First-principles data

Compound, Space group, Functional, Result
YIn3Se6, P21/m, r2SCAN+rVV10, field gradient Vzz (Y) 2.39 ×10²¹ V/m²; field gradient's asymmetry (Y) 0.24
KNaHgI4, P21/m, r2SCAN+rVV10, field gradient Vzz (K) -0.81 ×10²¹ V/m²; field gradient's asymmetry (K) 0.25; quadrupole coupling size (K) 1.17 MHz; highest NQR line (K) 0.593 MHz; field gradient Vzz (Na) -0.52 ×10²¹ V/m²; field gradient's asymmetry (Na) 0.31
C24H24FeN6O2Se2, P-1, r2SCAN+rVV10, field gradient Vzz (Fe) 16.3 ×10²¹ V/m²; field gradient's asymmetry (Fe) 0.34; field gradient Vzz (O) -15.2 ×10²¹ V/m²; field gradient's asymmetry (O) 0.97; quadrupole coupling size (O) 9.40 MHz; highest NQR line (O) 2.50 MHz
CaIr2As2, P3221, r2SCAN meta-GGA, field gradient Vzz (Ca) -1.54 ×10²¹ V/m²; field gradient's asymmetry (Ca) 0.26; quadrupole coupling size (Ca) 1.52 MHz; highest NQR line (Ca) 0.323 MHz; field gradient Vzz (As) -8.29 ×10²¹ V/m²; field gradient's asymmetry (As) 0.36
Ta2RhSi2, C2/m, r2SCAN meta-GGA, field gradient Vzz (Rh) 4.05 ×10²¹ V/m²; field gradient's asymmetry (Rh) 0.69
Ba3Sc2H2O5, I4/mmm, r2SCAN meta-GGA, field gradient Vzz (Sc) 4.75 ×10²¹ V/m²; field gradient's asymmetry (Sc) 0.00; quadrupole coupling size (Sc) 25.3 MHz; highest NQR line (Sc) 5.42 MHz; field gradient Vzz (H) 0.083 ×10²¹ V/m²; field gradient's asymmetry (H) 0.00
Pt6Cu5P, C2/m, r2SCAN meta-GGA, field gradient Vzz (P) -2.16 ×10²¹ V/m²; field gradient's asymmetry (P) 0.61
AgPd2F5, C2/m, r2SCAN meta-GGA, field gradient Vzz (Ag) 4.21 ×10²¹ V/m²; field gradient's asymmetry (Ag) 0.71
Cu4GaAl, C2/m, r2SCAN meta-GGA, field gradient Vzz (Ga) 1.49 ×10²¹ V/m²; field gradient's asymmetry (Ga) 0.72; quadrupole coupling size (Ga) 6.16 MHz; highest NQR line (Ga) 3.34 MHz; field gradient Vzz (Al) -0.70 ×10²¹ V/m²; field gradient's asymmetry (Al) 0.87
C12H12NaO12Yb, C2221, r2SCAN+rVV10, field gradient Vzz (Na) -0.62 ×10²¹ V/m²; field gradient's asymmetry (Na) 0.17; quadrupole coupling size (Na) 1.56 MHz; highest NQR line (Na) 0.781 MHz
La2Zn6Ge3, P-62m, r2SCAN meta-GGA, field gradient Vzz (La) -3.82 ×10²¹ V/m²; field gradient's asymmetry (La) 0.00; quadrupole coupling size (La) 19.0 MHz; highest NQR line (La) 4.08 MHz; field gradient Vzz (Ge) 4.79 ×10²¹ V/m²; field gradient's asymmetry (Ge) 0.02
LaScS3, Pnma, r2SCAN meta-GGA, field gradient Vzz (La) -8.79 ×10²¹ V/m²; field gradient's asymmetry (La) 0.19; quadrupole coupling size (La) 43.8 MHz; highest NQR line (La) 9.35 MHz; field gradient Vzz (Sc) 1.50 ×10²¹ V/m²; field gradient's asymmetry (Sc) 0.24
V2InC, P63/mmc, r2SCAN meta-GGA, field gradient Vzz (V) 1.30 ×10²¹ V/m²; field gradient's asymmetry (V) 0.00; quadrupole coupling size (V) 1.64 MHz; highest NQR line (V) 0.351 MHz; field gradient Vzz (In) -19.8 ×10²¹ V/m²; field gradient's asymmetry (In) 0.00
La4Bi2SbSe, P2/m, r2SCAN+rVV10, field gradient Vzz (Sb) 1.75 ×10²¹ V/m²; field gradient's asymmetry (Sb) 0.72; quadrupole coupling size (Sb) 23.0 MHz; highest NQR line (Sb) 6.36 MHz; field gradient Vzz (Se) 1.73 ×10²¹ V/m²; field gradient's asymmetry (Se) 0.28
pentlandite-type Co8RhS8, -, r2SCAN meta-GGA, field gradient Vzz (Co) -3.23 ×10²¹ V/m²; field gradient's asymmetry (Co) 0.16; quadrupole coupling size (Co) 32.8 MHz; highest NQR line (Co) 7.01 MHz; field gradient Vzz (Rh) 0.30 ×10²¹ V/m²; field gradient's asymmetry (Rh) 0.00
FrLuZnTe3, Cmcm, r2SCAN+rVV10, field gradient Vzz (Zn) -2.52 ×10²¹ V/m²; field gradient's asymmetry (Zn) 0.61; quadrupole coupling size (Zn) 7.43 MHz; highest NQR line (Zn) 2.10 MHz
Ag2PdRuF8, P-1, r2SCAN meta-GGA, field gradient Vzz (Ag) 3.02 ×10²¹ V/m²; field gradient's asymmetry (Ag) 0.38; field gradient Vzz (Ru) 17.0 ×10²¹ V/m²; field gradient's asymmetry (Ru) 0.69; quadrupole coupling size (Ru) 189 MHz; highest NQR line (Ru) 52.6 MHz
CuIn2PSe2, I-4m2, r2SCAN+rVV10, field gradient Vzz (Cu) -0.31 ×10²¹ V/m²; field gradient's asymmetry (Cu) 0.00; quadrupole coupling size (Cu) 1.65 MHz; highest NQR line (Cu) 0.823 MHz; field gradient Vzz (In) 4.48 ×10²¹ V/m²; field gradient's asymmetry (In) 0.95
KNaAgSb, P21/m, r2SCAN+rVV10, field gradient Vzz (K) -1.12 ×10²¹ V/m²; field gradient's asymmetry (K) 0.15; quadrupole coupling size (K) 1.63 MHz; highest NQR line (K) 0.819 MHz; field gradient Vzz (Na) 0.54 ×10²¹ V/m²; field gradient's asymmetry (Na) 0.49
cubic perovskite cesium strontium fluoride, -, r2SCAN meta-GGA, field gradient Vzz (Cs) 0.00 ×10²¹ V/m²; field gradient Vzz (Sr) 0.00 ×10²¹ V/m²; field gradient Vzz (F) -0.71 ×10²¹ V/m²; field gradient's asymmetry (F) 0.00
KMg4(PO4)3, Pnnm, r2SCAN meta-GGA, field gradient Vzz (K) 2.57 ×10²¹ V/m²; field gradient's asymmetry (K) 0.57; quadrupole coupling size (K) 3.74 MHz; highest NQR line (K) 1.97 MHz
La4Cu3Ge, Pmm2, r2SCAN meta-GGA, field gradient Vzz (Ge) -4.05 ×10²¹ V/m²; field gradient's asymmetry (Ge) 0.78; quadrupole coupling size (Ge) 19.2 MHz; highest NQR line (Ge) 3.04 MHz
Bi2MnCrO6, P1, r2SCAN+U, field gradient Vzz (Mn) -3.03 ×10²¹ V/m²; field gradient's asymmetry (Mn) 0.19; quadrupole coupling size (Mn) 24.2 MHz; highest NQR line (Mn) 7.20 MHz; field gradient Vzz (Cr) -1.12 ×10²¹ V/m²; field gradient's asymmetry (Cr) 0.60
Sc2Ni3Rh3, Pmmm, r2SCAN meta-GGA, field gradient Vzz (Sc) 0.45 ×10²¹ V/m²; field gradient's asymmetry (Sc) 0.38; quadrupole coupling size (Sc) 2.38 MHz; highest NQR line (Sc) 0.503 MHz
Ca3Pt3CuAs4, Pmmm, r2SCAN meta-GGA, field gradient Vzz (Cu) -1.48 ×10²¹ V/m²; field gradient's asymmetry (Cu) 0.63; quadrupole coupling size (Cu) 7.88 MHz; highest NQR line (Cu) 4.20 MHz
LuGa, Cmcm, r2SCAN meta-GGA, field gradient Vzz (Lu) 4.87 ×10²¹ V/m²; field gradient's asymmetry (Lu) 0.16; quadrupole coupling size (Lu) 411 MHz; highest NQR line (Lu) 87.9 MHz; field gradient Vzz (Ga) -3.11 ×10²¹ V/m²; field gradient's asymmetry (Ga) 0.92
CaZnBi2, P4/nmm, r2SCAN+rVV10, field gradient Vzz (Ca) 0.28 ×10²¹ V/m²; field gradient's asymmetry (Ca) 0.00; quadrupole coupling size (Ca) 0.278 MHz; highest NQR line (Ca) 0.060 MHz; field gradient Vzz (Zn) -1.50 ×10²¹ V/m²; field gradient's asymmetry (Zn) 0.00
Y3Ag4AsS8, R-3m, r2SCAN meta-GGA, field gradient Vzz (Y) 3.46 ×10²¹ V/m²; field gradient's asymmetry (Y) 0.08; field gradient Vzz (As) -2.52 ×10²¹ V/m²; field gradient's asymmetry (As) 0.00; quadrupole coupling size (As) 19.0 MHz; highest NQR line (As) 9.49 MHz
Rb2Sr2UO6, C2/m, r2SCAN meta-GGA, field gradient Vzz (Rb) -7.81 ×10²¹ V/m²; field gradient's asymmetry (Rb) 0.26; quadrupole coupling size (Rb) 25.2 MHz; highest NQR line (Rb) 12.7 MHz; field gradient Vzz (Sr) 9.03 ×10²¹ V/m²; field gradient's asymmetry (Sr) 0.13
WPd6Ag, P4/mmm, r2SCAN meta-GGA, field gradient Vzz (W) -1.22 ×10²¹ V/m²; field gradient's asymmetry (W) 0.00; field gradient Vzz (Ag) 2.72 ×10²¹ V/m²; field gradient's asymmetry (Ag) 0.00
SrMgAu, P-62m, r2SCAN meta-GGA, field gradient Vzz (Sr) -2.26 ×10²¹ V/m²; field gradient's asymmetry (Sr) 0.84; quadrupole coupling size (Sr) 16.7 MHz; highest NQR line (Sr) 2.61 MHz; field gradient Vzz (Mg) 0.88 ×10²¹ V/m²; field gradient's asymmetry (Mg) 0.53
AgV2F12, P-1, r2SCAN+rVV10, field gradient Vzz (Ag) -20.0 ×10²¹ V/m²; field gradient's asymmetry (Ag) 0.10; field gradient Vzz (V) -3.91 ×10²¹ V/m²; field gradient's asymmetry (V) 0.28; quadrupole coupling size (V) 4.91 MHz; highest NQR line (V) 1.04 MHz